Calculated properties

Compound, Space group, Case, Theory, Remark, Result
bare TiO2 anatase (101) surface, -, "surface O atom (bonded to 2 Ti, and to Si of the adsorbate; 0.1 Å above the adsorbate-free surface's top heavy atom) beside reacted SiH2Cl2 (split into ClH2Si (on O and Ti) and Cl (on Ti)), coverage 0.86 per nm²", r2SCAN ΔSCF on r2SCAN+rVV10 geometries, "its lab check passed, but had no case like this; other products may be lower", "EB(O 1s) (adsorbate-free surface E_vac = 0, calibrated to one experimental line) 536.67 eV; ΔBE(O 1s) vs. the substrate peak 1.09 eV; initial-state O 1s chemical shift referenced to the substrate signal 0.20 eV; final-state contribution to the O 1s core-level shift relative to the substrate peak 0.89 eV"
a-In–Ga–Zn–O with cation ratio In:Ga:Zn = 2:1:3, -, "O atom (bonded to 2 In and 2 Zn; 2.66 Å from the defect) at an O vacancy holding two H (charge 0; as two H on metals; the missing O was bonded to 3 In and 1 Zn; nearest metals In at 2.0 Å, Zn at 2.3 Å, In at 2.5 Å, In at 2.5 Å and Zn at 2.6 Å)", r2SCAN meta-GGA, not checked against measurements; a learned potential made the glass; with the core hole its sign may differ, "ΔEB(O 1s, initial state) with respect to the pristine-film O average 0.13 eV; initial-state oxygen 1s core-electron binding energy minus that of the same atom without the defect 0.12 eV"
bare rutile GeO2(110), -, "etch step CHF3(g) → CHF2 (on 1 O) + F (on 1 Ge) (CHF3 breaking its C-F bond), 1.07 nm² cell", r2SCAN+rVV10, not checked against measurements; a lower path may exist; sensitive to the slab's thickness, activation energy from the adsorbed state 1.14 eV; ETS (relative to separated reactants) 0.45 eV; reverse activation energy 2.16 eV; overall forward barrier (maximum energy rise between any two states in reaction order) 1.14 eV
hexagonal La2O3, P-3m1, "Sn on La's site, charge 0, spin 1/2, about C3v symmetry, nucleus: O with 1 Sn at 2.09 Å and 3 La at 2.46 to 2.56 Å, 2.09 Å from the atom with the most spin, mean of 3 alike", DD-PBE0 on HSE06 geometries, this charge is never the stable one, "¹⁷O isotropic hyperfine coupling constant -66.8 MHz; axial component of the ¹⁷O hyperfine tensor, (A∥ − A_iso)/2 -18.5 MHz; e²qQ/h for ¹⁷O -4.01 MHz; Voronoi spin population of the atom 0.121 electrons"
gaseous Zn(allyl), -, name: (allyl)zinc, G0W0@ωB97X-D3(BJ)//ωB97X-D3(BJ), not checked against measurements, "binding energy of occupied level 7 counted down from the HOMO, degenerate levels counted once 13.2 eV; binding energy of occupied level 8 counted down from the HOMO, degenerate levels counted once 14.5 eV; binding energy of occupied level 9 counted down from the HOMO, degenerate levels counted once 15.8 eV; binding energy of occupied level 10 counted down from the HOMO, degenerate levels counted once 16.6 eV; binding energy of occupied level 11 counted down from the HOMO, degenerate levels counted once 16.6 eV; binding energy of occupied level 12 counted down from the HOMO, degenerate levels counted once 16.7 eV"
"hexafluorobutadiene adsorbed on bare θ-TaN(0001), ending in Ta", -, "coverage 1.12 per nm², intact", r2SCAN+rVV10, "the surface is metastable, as it has a lower form; at best metastable, as a reacted form is lower in r2SCAN+rVV10", "surface preparation energy (distortion to the adsorption geometry) 0.00 eV; adsorbate deformation energy 0.01 eV; interaction term of the adsorption energy, with adsorbate and surface in their deformed geometries -0.32 eV; dispersion component of the adsorption energy from the nonlocal correlation functional -0.27 eV"
"c-SrTiO3:Ce (Pm-3m) with Ce_Sr on 6.25% of Sr sites, 1.0×10²¹ cm⁻³", -, "periodic array of neutral dopants, at the undoped r2SCAN lattice, no spin-orbit coupling", r2SCAN meta-GGA, not checked against measurements; forms that distort the whole host were lower, impurity potential seen by electrons 0.09 eV from EC at a crystal momentum transfer of 0.80 Å⁻¹ (rms matrix element × V_cell) 11 eV Å³
amorphous Ga2O3, -, "O atom (bonded to 3 Ga; 2.55 Å from the defect) at an O vacancy holding one H (charge -1; as H on metal; the missing O was bonded to 3 Ga; nearest metals Ga at 1.6 Å, Ga at 1.9 Å, Ga at 2.1 Å, Ga at 3.2 Å and Ga at 3.4 Å)", r2SCAN meta-GGA, "not checked against measurements; a learned potential made the glass; metals trap two of the electrons; without the cell's charged background, about 0.2 eV higher per unit of positive charge; with the core hole its sign may differ", "ΔEB(O 1s, initial state) with respect to the pristine-film O average -0.58 eV; initial-state oxygen 1s core-electron binding energy minus that of the same atom without the defect -0.04 eV"